{"compound": "Si vacancy near the interface of SiO2 on the (11-20) face of 4H-SiC", "system": "at a depth of 2.3 Å in the 4H-SiC from interface 1, site bound to 4 C", "method": "TASK", "remark": "one site in one model; the defect moves or rebonds away from this site; its rebonding leaves an atom further out short of a bond; a broken-symmetry spin state; the same calculation in HSE06 missed its lab check", "effective correlation energy U (charge +1) [eV]": 0.85, "effective correlation energy U (charge 0) [eV]": 0.52}